First-principles data

Calculations on interstitial Nb (Nb_i) in Ta2C (P-3m1) with PBEsol on r2SCAN geometries (remark: not checked against measurements; a lower, disordered structure isn't counted) yield a heat of solution of Nb from bulk niobium of 7.86 eV.